Crystal & Space group & Functional & Result \\
\hline
tetragonal BaMgSF2 & P4mm & PBEsol & C33 58.62 GPa; C44 23.00 GPa; Poisson's ratio (Hill) 0.292; polycrystalline longitudinal sound velocity 4.798 km/s; vt (polycrystal) 2.600 km/s; ΘD (elastic) 327.4 K \\
trigonal Ca2Ni3 & P-3m1 & PBEsol & C33 49.75 GPa; C44 8.65 GPa; Poisson's ratio (Hill) 0.273 \\
rhombohedral Zr2Ti3Al & R-3m & PBEsol & C33 204.5 GPa; C44 47.61 GPa; intraband plasma frequency ωp (isotropic average) 3.026 eV; intraband plasma energy for polarisation parallel to the basal plane 2.995 eV; bulk resistivity × MFP, directional mean 11.99 10⁻¹⁶ Ω m²; product of resistivity and electron mean free path in the ab plane 11.97 10⁻¹⁶ Ω m² \\
trigonal AlIr2Sn2 & P-3m1 & PBEsol & C33 238.7 GPa; C44 68.89 GPa; intraband plasma frequency ωp (isotropic average) 4.288 eV; intraband plasma energy for polarisation parallel to the basal plane 4.725 eV; Drude plasma frequency for light polarized along c 3.241 eV; bulk resistivity × MFP, directional mean 20.25 10⁻¹⁶ Ω m² \\
Zr2AuAl2 & P4/mbm & PBEsol & C33 186.6 GPa; C44 107.7 GPa; Poisson's ratio (Hill) 0.234; polycrystalline longitudinal sound velocity 5.509 km/s; vt (polycrystal) 3.246 km/s; ΘD (elastic) 405.4 K \\
hexagonal SrPdGa & P-6m2 & PBEsol & C33 53.97 GPa; C44 22.60 GPa; intraband plasma frequency ωp (isotropic average) 5.471 eV; intraband plasma energy for polarisation parallel to the basal plane 6.017 eV; Drude plasma frequency for light polarized along c 4.170 eV; bulk resistivity × MFP, directional mean 11.39 10⁻¹⁶ Ω m² \\
tetragonal ScZr3Ge2 & P-4m2 & PBEsol & C33 263.9 GPa; C44 64.66 GPa; intraband plasma frequency ωp (isotropic average) 3.413 eV; intraband plasma energy for polarisation parallel to the basal plane 3.782 eV; Drude plasma frequency for light polarized along c 2.520 eV; bulk resistivity × MFP, directional mean 14.17 10⁻¹⁶ Ω m² \\
BaAuPb3 & I4mm & PBEsol & C33 64.83 GPa; C44 9.20 GPa; Poisson's ratio (Hill) 0.404; polycrystalline longitudinal sound velocity 2.426 km/s; vt (polycrystal) 0.975 km/s; ΘD (elastic) 104.8 K \\
hexagonal TiPt2Ga & P6_3/mmc & PBEsol & C33 336.3 GPa; C44 34.27 GPa; Poisson's ratio (Hill) 0.368; polycrystalline longitudinal sound velocity 4.583 km/s; vt (polycrystal) 2.096 km/s; ΘD (elastic) 280.5 K \\
trigonal Ti2W3S4Se6 & P3m1 & rVV10 & C33 49.93 GPa; C44 13.97 GPa; Poisson's ratio (Hill) 0.243 \\
hexagonal ScHf3Zr2 & P-62m & PBEsol & C33 184.3 GPa; C44 48.46 GPa; intraband plasma frequency ωp (isotropic average) 3.220 eV; intraband plasma energy for polarisation parallel to the basal plane 3.395 eV; Drude plasma frequency for light polarized along c 2.837 eV; bulk resistivity × MFP, directional mean 19.20 10⁻¹⁶ Ω m² \\
hexagonal YNi3Cu2 & P6/mmm & HSE06 & C33 254.3 GPa; C44 58.89 GPa; Poisson's ratio (Hill) 0.304; polycrystalline longitudinal sound velocity 5.274 km/s; vt (polycrystal) 2.800 km/s; ΘD (elastic) 387.8 K \\
tetragonal WMoVCrC2 & P4mm & HSEsol & C33 585.8 GPa; C44 160.1 GPa; Poisson's ratio (Hill) 0.258; polycrystalline longitudinal sound velocity 7.669 km/s; vt (polycrystal) 4.380 km/s; ΘD (elastic) 658.7 K \\
ZrTiNi & P4/nmm & HSE06 & C33 177.1 GPa; C44 50.33 GPa; Poisson's ratio (Hill) 0.339; polycrystalline longitudinal sound velocity 5.526 km/s; vt (polycrystal) 2.729 km/s; ΘD (elastic) 359.1 K \\
hexagonal LuPt2Al3 & P6/mmm & PBEsol & C33 324.2 GPa; C44 77.55 GPa; intraband plasma frequency ωp (isotropic average) 5.144 eV; intraband plasma energy for polarisation parallel to the basal plane 4.787 eV; Drude plasma frequency for light polarized along c 5.793 eV; bulk resistivity × MFP, directional mean 13.57 10⁻¹⁶ Ω m² \\
tetragonal Rb2SeCl4I2 & I4/m & PBEsol & C33 9.87 GPa; C44 1.35 GPa; Poisson's ratio (Hill) 0.380 \\
tetragonal AgInCl4 & I-4 & LDA & C33 19.63 GPa; C44 5.33 GPa; Poisson's ratio (Hill) 0.403; polycrystalline longitudinal sound velocity 2.400 km/s; vt (polycrystal) 0.967 km/s; ΘD (elastic) 111.1 K \\
rhombohedral LaPtAl4Ge2 & R-3m & HSE06 & C33 169.6 GPa; C44 47.67 GPa; Poisson's ratio (Hill) 0.257; polycrystalline longitudinal sound velocity 5.252 km/s; vt (polycrystal) 3.004 km/s; ΘD (elastic) 363.4 K \\
tetragonal CaPdNiP2 & I-4m2 & PBEsol & C33 232.4 GPa; C44 71.28 GPa; Poisson's ratio (Hill) 0.297; polycrystalline longitudinal sound velocity 5.977 km/s; vt (polycrystal) 3.213 km/s; ΘD (elastic) 432.1 K \\
tetragonal CaRhAl4Si2 & P4/mmm & PBEsol & C33 179.5 GPa; C44 63.57 GPa; Poisson's ratio (Hill) 0.255; polycrystalline longitudinal sound velocity 6.893 km/s; vt (polycrystal) 3.951 km/s; ΘD (elastic) 502.3 K \\
HgZn4SSe4 & R3m & CAM-B3LYP & C33 125.0 GPa; C44 26.14 GPa; Poisson's ratio (Hill) 0.300; polycrystalline longitudinal sound velocity 4.254 km/s; vt (polycrystal) 2.274 km/s; ΘD (elastic) 263.2 K \\
tetragonal ScHfCuZn & P4mm & PBEsol & C33 130.1 GPa; C44 58.88 GPa; intraband plasma frequency ωp (isotropic average) 3.296 eV; intraband plasma energy for polarisation parallel to the basal plane 2.985 eV; Drude plasma frequency for light polarized along c 3.844 eV; bulk resistivity × MFP, directional mean 12.74 10⁻¹⁶ Ω m² \\
trigonal Ti3VC2Sn2 & P3m1 & PBEsol & C33 282.1 GPa; C44 108.0 GPa; Poisson's ratio (Hill) 0.231; polycrystalline longitudinal sound velocity 6.521 km/s; vt (polycrystal) 3.856 km/s; ΘD (elastic) 525.5 K \\
B2NP & P-4m2 & PBEsol & C33 504.8 GPa; C44 248.3 GPa; Poisson's ratio (Hill) 0.146; empirical Vickers hardness estimate 32.40 GPa; polycrystalline longitudinal sound velocity 12.69 km/s; vt (polycrystal) 8.173 km/s \\